DFT results

| Crystal | Symmetry | System | Functional | Remark | Result |
|---|---|---|---|---|---|
| amorphous SiO2 surface with OH at an areal density of 4.1 nm⁻² | - | surface O atom (bonded to H and Si, and to Al of the adsorbate; donating an H bond to O; 1.5 Å below the adsorbate-free surface's top heavy atom) beside the adsorbed product of the step O-H* + O-AlMe(OiPr)* → (O)2Al(OiPr)* + CH4 (earlier: AlMe2(OiPr) monomer binds at O-H and loses Me as CH4), at a coverage of 0.69/nm² | r2SCAN on r2SCAN+rVV10 geometries | one small patch, and a learned potential made the glass; the surface is metastable, as it has a lower form; the product may have lower forms | initial-state Bader charge of O (no core hole) -1.54 e; q_Bader(O) with the core hole (hole charge included) -1.09 e |
| hydroxylated α-Al2O3(0001), with 15.3 bridging OH per nm² | - | surface O atom (bonded to H and Al, and to Al of the adsorbate; donating 2 H bonds to O; 0.3 Å above the adsorbate-free surface's top heavy atom) beside intact adsorbed AlCl3, coverage 0.73 per nm² | r2SCAN on r2SCAN+rVV10 geometries | - | initial-state Bader charge of O (no core hole) -1.56 e; q_Bader(O) with the core hole (hole charge included) -0.95 e |
| anatase titania | I4_1/amd | Ti vacancy defect next to F substituting for O (Vac_{Ti}–F_{O}), charge -3, atom: O with 2 Ti at 1.80 to 1.84 Å, 2.0 Å from the defect | r2SCAN | - | ground-state partial charge on oxygen from Bader analysis -0.99 e; Bader charge difference Δq of O (defective minus pristine crystal) 0.17 e |
| monoclinic ZrO2 | P21/c | Sb on Zr's site, charge +1, atom: O with 1 Sb at 2.03 Å and 3 Zr at 2.26 to 2.45 Å, 2.0 Å from the defect | r2SCAN | - | ground-state partial charge on oxygen from Bader analysis -1.31 e; Bader charge difference Δq of O (defective minus pristine crystal) 0.05 e |
| 0.25 ML O(fcc)/Ir(111)-(2×2) | - | surface O atom (bonded to Ir, and to C of the adsorbate; 0.7 Å above the adsorbate-free surface's top heavy atom) beside intact adsorbed acetylacetone (enol), at a coverage of 0.98/nm² | r2SCAN on r2SCAN+rVV10 geometries | a bond of the surface opens | initial-state Bader charge of O (no core hole) -1.06 e; q_Bader(O) with the core hole (hole charge included) -0.69 e |
| ordered Hf0.5Zr0.5O2 | Pc | Al substituting for Zr (Al_{Zr}), polar orthorhombic phase, Hf and Zr in alternate (001) planes, charge -1, atom: O with 1 Al at 2.04 Å, 2 Hf at 2.09 to 2.22 Å and 1 Zr at 2.37 Å, 2.0 Å from the defect | r2SCAN | - | ground-state partial charge on oxygen from Bader analysis -1.42 e; Bader charge difference Δq of O (defective minus pristine crystal) -0.08 e |
| clean NiAl(110) | - | O atom (bonded to O, and to Al and Ni of the surface; one of 2 alike) of intact adsorbed O3, at a coverage of 1.08/nm² | r2SCAN on r2SCAN+rVV10 geometries | at best metastable, as a reacted form is lower | initial-state Bader charge of O (no core hole) -0.80 e; q_Bader(O) with the core hole (hole charge included) -0.56 e; core-hole-induced increase in the adsorbate's Bader electron count (overestimates CT) 0.69 |
| monoclinic hafnium dioxide | - | Ru substituting for Hf (Ru_{Hf}), defect charge of -2 | r2SCAN | - | O Bader charge (one atom, 2.0 Å from the defect center) -1.21 e; O Bader charge (mean of 2 atoms, 2.1 Å from defect centre) -1.22 e; O Bader charge (one atom, 2.2 Å from the defect center) -1.29 e; O Bader charge (mean of 2 atoms, 2.3 Å from defect centre) -1.31 e; O Bader charge (one atom, 2.9 Å from the defect center) -1.30 e; Hf Bader charge (one atom, 3.0 Å from the defect center) 2.62 e |
| wurtzite zinc(II) oxide | - | Sn substituting for Zn next to Sn substituting for Zn (Sn_{Zn}–Sn_{Zn}), charge +2, atom: O with 2 Zn at 1.99 to 2.01 Å and 2 Sn at 2.15 Å, 2.1 Å from the defect | r2SCAN | - | ground-state partial charge on oxygen from Bader analysis -1.26 e; Bader charge difference Δq of O (defective minus pristine crystal) 0.01 e |
| bare a-InGaZnO4 | - | surface O atom (bonded to Ga and Zn, and to Al of the adsorbate; 1.1 Å below the adsorbate-free surface's top heavy atom) beside reacted AlEt3 (split into C4H10Al (on O) and C2H5 (on Ga)), at a coverage of 0.86/nm² | r2SCAN on r2SCAN+rVV10 geometries | one small patch, and a learned potential made the glass; other products may be lower | initial-state Bader charge of O (no core hole) -1.43 e; q_Bader(O) with the core hole (hole charge included) -0.84 e |
| dititanium nitride | P4_2/mnm | O at an interstitial site (O_{i}), energetically preferred site, O with 6 Ti and 2 N neighbors | r2SCAN | - | QTAIM atomic charge q(O) -1.39 e; O Bader volume 9.6 Å3 |
| Si2N2O | Cmc21 | interstitial H, charge +1, atom: O with 2 Si at 1.61 to 1.66 Å, 3.6 Å from the defect | r2SCAN | - | ground-state partial charge on oxygen from Bader analysis -1.63 e; Bader charge difference Δq of O (defective minus pristine crystal) 0.01 e |